## ScAg₂BiS₄ [P2/m]
DFT (r2SCAN) results
hole conductivity effective mass (directional harmonic mean): 0.244 m0
median of the energy distribution of optical transitions: 3.697 eV

## MnCr₆Ga₆ [Immm]
DFT (r2SCAN) results
ΔHf: 0.13 eV/atom

## W₂MoCo₂Ni₇ [C2/m], (010) plane strained biaxially by -3%
hybrid DFT (HSE06) results
near-Fermi-level density of states (DOS, window half-width ≈ 0.4 eV): 0.572 states/eV per atom

## ZrRh [Pm3̄m]
vdW-DF-cx results
near-Fermi-level density of states (DOS, window half-width ≈ 0.2 eV): 0.925 states/eV per atom
mean Fermi velocity ⟨vF⟩: 5.593 10⁵ m/s

## Ba₂Mg₄PbSn₃ [P4̄m2]
MGGAC results
calculated band gap: 0.00 eV

## CaLaNi₂Si₄ [Amm2]
DFT (r2SCAN) results
Debye temperature ΘD from the average sound velocity: 463.3 K

## alpha-CsPbCl₃
MACE-MPA-0 (machine-learned potential) results
lowest zone-center optical phonon frequency (negative if imaginary): 18.34 cm-1

## Ti₂S₃ [R3̄c], same cell size and shape as V₂S₃
DFT-PBEsol results
near-Fermi-level density of states (DOS, window half-width ≈ 0.2 eV): 0.677 states/eV per atom

## alpha-PbF₂
DD-RSH-CAM results
calculated band gap: 7.10 eV
experimental value: PbF2 (phase not stated): band gap 5.8 eV (300 K)

## C₅H₄O₃ [P2₁/c], at 2 GPa
vdW-DF2 results
hole conductivity effective mass (directional harmonic mean): 7.496 m0

## Sr₂CuPd₃P₄ [P4̄m2], (001) plane strained biaxially by -3%
PET-OMat-S (machine-learned potential) results
strain energy: 12.85 meV per atom
mean in-plane normal stress in the tension-positive convention: -3.864 GPa

## Ga₆AlN₂As₅ [Cm], -3.6% uniaxial deformation along [010]
GFN1-xTB (tight binding) results
cell volume per atom: 19.6 A^3/atom

## MoTa₂W₅ [Pm]
EAM (force field) results
K0: 270 GPa

## Na2TlNbO4 [I-42m]
DFT-PBEsol results
ΔHf: -2.00 eV/atom

## Ba2CuAgSb2 [P-6m2], +2% uniaxial strain along [11-20]
DFT (r2SCAN) results
strain energy: 3.088 meV per atom
σ (uniaxial, tension positive): 1.639 GPa

## W₃MoS₈ [Imm2], (010) plane strained biaxially by -1%
GFN1-xTB (tight binding) results
remark: doubtful: it relaxed to a cell whose proportions differ from the given one's by over 8%
hole conductivity effective mass (directional harmonic mean): 0.781 m0
strain energy: 2.443 meV per atom
mean in-plane normal stress in the tension-positive convention: -2.335 GPa